DFT-r2SCAN predicts that Au1 Cu1 Mg4 in I422, #97 has a cell volume per atom of 19 Å³/atom.
DFT-PBEsol gives H1 In1 Sn1 Sr1 in P3m1, #156 a calculated minimum direct band gap of 0.665 eV.
SevenNet-0 (machine-learned potential) gives B2 Ti1 W2 in P4/mbm, #127 an enthalpy of formation of -0.6 eV per atom.
DFT-PBEsol predicts that Ba2 Ge1 N4 Si1 in I-4, #82 has a cell volume per atom of 15 Å³/atom.